Simulation summary

perovskite CaSnO3, partner: Ag(111); r2SCAN; r2SCAN work of adhesion to Ag(111) 0.63 J/m²; r2SCAN wetting ratio with Ag(111) 0.35; r2SCAN interface energy with Ag(111) 1.72 J/m²
Ca2BiScO6 [P21/c], partner: Ag(111), face: (1 0 0); r2SCAN; r2SCAN work of adhesion to Ag(111) 1.21 J/m²